With GW (G₀W₀@r²SCAN), we obtain for a neutral O vacancy defect in rhombohedral HgB₂SnO₆ (R-3) (supercell of 40 atoms) a calculated widest gap in the density of states around EF of 3.453 eV and a calculated ε(lowest unoccupied) − ε(highest occupied) of 3.453 eV.